Relaxed structures from a DFT study of interstitial Rh in SiC (P63mc); 4H polytype

They can include metastable forms, forms that only their symmetry keeps from distorting, and reference structures, such as a clean host or a free molecule. Many lattices were held, and may come from another functional. Learned potentials proposed many of the starting structures, and made any amorphous part.

A supercell with the defect (80 C, 1 Rh and 80 Si atoms, charge +1, net moment 2 μB), relaxed in HSE06:
161
Lattice="-6.1558 10.6622 0 7.6948 -2.6655 -10.0772 -12.3116 -5.3311 0" pbc="T T T"
Si -3.076 -5.333 -10.074
Si -4.619 -2.667 -10.073
Si -1.542 -2.669 -10.076
Si -6.154 0.002 -10.074
Si -3.077 -0.001 -10.075
C -6.162 -5.329 -8.184
C -3.072 -5.326 -8.183
C -7.695 -2.671 -8.185
C -4.619 -2.666 -8.185
C -1.547 -2.668 -8.188
C 1.52 -2.659 -8.194
C 4.517 -2.612 -8.241
C -9.195 -0.022 -8.209
C -6.146 0.004 -8.183
C -3.076 -0.002 -8.186
C -0.009 -0.02 -8.191
C 3.07 -0.004 -8.196
C 1.535 2.551 -8.239
C -10.772 2.709 -8.21
C -7.587 2.728 -8.236
C -4.591 2.673 -8.191
C -1.534 2.658 -8.187
C -6.141 5.349 -8.192
C -3.082 5.336 -8.189
C -0.04 5.308 -8.213
Si -4.616 -6.197 -7.552
Si -6.155 -3.553 -7.555
Si -3.08 -3.55 -7.556
Si -0.007 -3.544 -7.559
Si -7.674 -0.899 -7.553
Si -4.611 -0.891 -7.556
Si -1.545 -0.899 -7.558
Si 1.532 -0.891 -7.558
Si 4.597 -0.861 -7.558
Si -0.022 1.736 -7.557
Si 3.093 1.747 -7.558
Si -6.106 1.78 -7.557
Si -3.069 1.771 -7.558
Si -9.049 1.885 -7.641
Si 1.534 4.234 -7.641
Si -4.615 4.448 -7.558
Si -1.559 4.43 -7.554
Si -7.67 4.484 -7.557
Si -3.124 7.109 -7.559
Si -0.182 7.208 -7.641
Rh -10.769 0.89 -6.773
C -7.703 -6.215 -5.664
C -9.234 -3.563 -5.665
C -6.157 -3.554 -5.662
C -3.08 -3.551 -5.662
C -7.68 -0.896 -5.661
C -4.614 -0.89 -5.663
C -1.542 -0.893 -5.663
C 1.536 -0.889 -5.662
C -6.141 1.782 -5.666
C -3.074 1.773 -5.665
C -0.004 1.763 -5.663
C -4.618 4.446 -5.665
C -1.556 4.433 -5.659
C -10.772 4.46 -5.659
C -7.686 4.453 -5.665
C -6.16 7.113 -5.663
C -3.092 7.112 -5.664
C -10.776 -0.959 -5.608
C -12.374 1.811 -5.61
C -9.171 1.814 -5.61
Si -6.161 -5.324 -5.038
Si -7.692 -2.672 -5.038
Si -4.617 -2.665 -5.04
Si -1.542 -2.665 -5.039
Si -9.18 -0.03 -4.978
Si -6.143 0.003 -5.041
Si -3.076 -0.002 -5.042
Si -0.005 -0.01 -5.037
Si 3.072 -0.002 -5.036
Si 1.537 2.623 -5.018
Si -10.771 2.729 -4.978
Si -7.654 2.689 -5.022
Si -4.604 2.67 -5.042
Si -1.54 2.654 -5.037
Si -9.226 5.341 -5.037
Si -6.149 5.341 -5.039
Si -3.088 5.335 -5.037
Si -0.056 5.299 -4.976
Si -4.627 8.001 -5.037
Si -1.576 8.017 -5.019
C -7.695 -2.664 -3.152
C -4.618 -2.667 -3.152
C -6.157 0.001 -3.155
C -3.079 -0.001 -3.153
C -4.611 2.668 -3.158
C -12.309 5.33 -3.151
C -9.231 5.33 -3.15
C -6.153 5.331 -3.151
C -9.232 -5.331 -3.148
C -10.773 -2.677 -3.136
C -12.318 -0.004 -3.116
C -9.23 -0.004 -3.119
C -0.001 -0.004 -3.147
C -13.86 2.67 -3.136
C -10.772 2.67 -3.118
C -7.685 2.669 -3.142
C -1.537 2.663 -3.149
C -3.077 5.332 -3.149
C -7.696 7.995 -3.15
C -4.619 7.997 -3.147
Si -10.772 -4.449 -2.516
Si -7.687 -4.438 -2.528
Si -12.311 -1.789 -2.505
Si -9.232 -1.789 -2.507
Si -6.154 -1.775 -2.524
Si -3.08 -1.778 -2.529
Si -13.86 0.894 -2.505
Si -10.773 0.888 -2.503
Si -7.685 0.892 -2.511
Si -4.619 0.893 -2.534
Si -1.54 0.887 -2.525
Si -15.393 3.558 -2.516
Si -12.319 3.561 -2.507
Si -9.222 3.56 -2.508
Si -6.147 3.552 -2.526
Si -3.075 3.554 -2.521
Si -10.769 6.221 -2.522
Si -7.693 6.219 -2.526
Si -4.615 6.22 -2.524
Si -6.158 8.883 -2.522
C -10.765 -4.444 -0.622
C -12.311 -1.781 -0.613
C -9.232 -1.78 -0.617
C -6.152 -1.773 -0.628
C -13.853 0.891 -0.613
C -10.774 0.887 -0.615
C -7.698 0.886 -0.622
C -4.631 0.896 -0.645
C -1.544 0.89 -0.629
C -6.155 3.538 -0.64
C -15.385 3.56 -0.622
C -12.31 3.557 -0.616
C -9.23 3.554 -0.618
C -3.076 3.554 -0.624
C -13.829 6.231 -0.639
C -10.764 6.222 -0.625
C -7.691 6.214 -0.63
C -4.616 6.215 -0.628
C -9.237 8.889 -0.632
C -6.156 8.884 -0.622
Si -7.688 -2.66 -0.005
Si -6.162 0.001 -0.008
Si -3.102 0.011 -0.05
Si 0 0.002 -0.02
Si -7.696 2.658 -0.004
Si -4.618 2.663 -0.012
Si -1.541 2.664 0
Si -15.362 5.346 -0.043
Si -12.301 5.334 -0.005
Si -9.231 5.329 -0.002
Si -6.156 5.304 -0.047
Si -3.078 5.328 0
Si -10.773 7.998 -0.006
Si -7.699 7.993 -0.023
Si -4.614 7.995 -0.02

A supercell with the defect (80 C, 1 Rh and 80 Si atoms, charge +1), relaxed in HSE06:
161
Lattice="-6.1558 10.6622 0 7.6948 -2.6655 -10.0772 -12.3116 -5.3311 0" pbc="T T T"
Si -4.63 -7.936 -10.053
Si -6.142 -5.337 -10.074
Si -4.58 -2.668 -10.075
Si -0.041 -0.058 -10.076
Si -6.131 0 -10.07
Si 3.087 -0.014 -10.073
Si -1.607 2.645 -10.062
Si -7.67 2.725 -10.072
Si -7.543 -2.739 -10.038
Si -0.099 5.389 -10.022
Si -9.145 0.341 -9.894
Si 1.282 2.419 -9.897
C -6.156 -5.325 -8.184
C -3.081 -5.327 -8.188
C -7.686 -2.663 -8.17
C -4.614 -2.665 -8.184
C -1.541 -2.669 -8.189
C 1.54 -2.663 -8.194
C 4.619 -2.66 -8.192
C -6.151 0.003 -8.183
C -3.081 -0.002 -8.186
C -0.013 -0.01 -8.186
C 3.081 0 -8.19
C -10.774 2.68 -8.169
C -7.694 2.679 -8.182
C -4.624 2.664 -8.19
C -1.553 2.655 -8.181
C -6.156 5.337 -8.192
C -3.079 5.329 -8.195
C -0.009 5.342 -8.173
C -9.211 0.051 -8.094
C 1.506 2.625 -8.097
Si -3.078 -3.554 -7.555
Si 0 -3.551 -7.563
Si -4.614 -0.89 -7.551
Si -1.549 -0.898 -7.554
Si 1.537 -0.888 -7.565
Si 4.618 -0.887 -7.554
Si -6.158 1.783 -7.551
Si -4.622 4.441 -7.569
Si -1.546 4.431 -7.562
Si 1.535 4.446 -7.56
Si -7.696 4.455 -7.56
Si -3.077 7.11 -7.571
Si -4.621 -6.207 -7.546
Si -6.146 -3.555 -7.537
Si -7.673 -0.884 -7.533
Si -0.043 1.748 -7.503
Si -9.23 1.829 -7.494
Si -3.094 1.771 -7.55
Si 3.088 1.762 -7.539
Si -0.005 7.124 -7.541
C -7.697 -6.22 -5.66
C -9.228 -3.553 -5.653
C -6.155 -3.555 -5.651
C -3.082 -3.556 -5.663
C -10.767 -0.889 -5.668
C -4.618 -0.889 -5.657
C -1.543 -0.89 -5.663
C 1.539 -0.878 -5.678
C -12.311 1.778 -5.654
C -6.161 1.779 -5.657
C -3.084 1.775 -5.657
C -10.782 4.444 -5.659
C -7.704 4.442 -5.674
C -4.613 4.438 -5.681
C -1.516 4.424 -5.691
C -6.156 7.11 -5.67
C -3.07 7.105 -5.683
C -7.69 -0.888 -5.65
C -9.237 1.795 -5.625
C -0.014 1.769 -5.637
Si -6.16 5.323 -5.073
Si -3.046 5.313 -5.104
Si -4.608 8.008 -5.077
Si -9.233 -5.33 -5.039
Si -6.16 -5.331 -5.033
Si -7.691 -2.664 -5.029
Si -4.616 -2.665 -5.035
Si -1.543 -2.666 -5.049
Si -9.231 0.003 -5.035
Si -6.152 0.003 -5.032
Si -3.079 -0.001 -5.036
Si -0.002 -0.004 -5.043
Si -10.78 2.674 -5.023
Si -7.692 2.674 -5.026
Si -4.619 2.668 -5.04
Si -1.543 2.661 -5.034
Si 1.539 2.665 -5.039
Si -9.242 5.329 -5.05
Si 0.008 5.327 -5.045
Si -1.541 7.997 -5.04
C -3.005 5.291 -3.254
C -10.769 -2.665 -3.151
C -12.295 -0.006 -3.157
C 0.007 0.007 -3.165
C -9.248 5.319 -3.168
C -6.152 5.308 -3.192
C -7.706 8 -3.159
C -4.594 8.006 -3.195
C -9.232 -5.327 -3.148
C -7.693 -2.663 -3.146
C -4.619 -2.667 -3.146
C -9.23 -0.002 -3.15
C -6.152 0.002 -3.145
C -3.076 0.001 -3.147
C -13.849 2.663 -3.146
C -10.778 2.664 -3.14
C -7.696 2.664 -3.141
C -4.614 2.667 -3.145
C -1.53 2.658 -3.15
C -12.316 5.329 -3.146
Si -4.532 6.173 -2.707
Si -7.717 6.207 -2.56
Si -6.156 8.904 -2.56
Si -10.77 -4.439 -2.524
Si -7.693 -4.436 -2.521
Si -12.305 -1.779 -2.523
Si -9.232 -1.777 -2.52
Si -6.155 -1.774 -2.52
Si -3.084 -1.774 -2.529
Si -13.83 0.879 -2.54
Si -10.765 0.886 -2.521
Si -7.694 0.883 -2.521
Si -4.613 0.89 -2.519
Si -1.533 0.888 -2.524
Si -6.157 3.549 -2.528
Si -3.061 3.548 -2.539
Si -15.384 3.561 -2.532
Si -12.312 3.554 -2.515
Si -9.238 3.55 -2.521
Si -10.778 6.216 -2.523
C -4.256 6.025 -0.865
Rh -5.828 6.921 -0.783
C -10.773 -4.432 -0.622
C -12.306 -1.775 -0.624
C -9.236 -1.781 -0.625
C -6.159 -1.769 -0.626
C -13.79 0.893 -0.631
C -10.755 0.888 -0.624
C -7.704 0.859 -0.627
C -4.617 0.89 -0.624
C -1.544 0.9 -0.625
C -9.242 3.546 -0.623
C -6.185 3.471 -0.621
C -3.061 3.522 -0.631
C -15.331 3.619 -0.621
C -12.306 3.557 -0.621
C -13.839 6.246 -0.625
C -10.8 6.219 -0.624
C -7.818 6.201 -0.639
C -9.269 8.905 -0.63
C -6.205 8.993 -0.638
Si -10.771 -2.659 0
Si -7.693 -2.65 -0.003
Si -9.235 -0.015 -0.001
Si -6.155 -0.001 -0.004
Si -3.086 0.016 -0.001
Si -10.778 2.658 0.001
Si -12.326 5.332 0
Si -10.797 7.994 -0.004
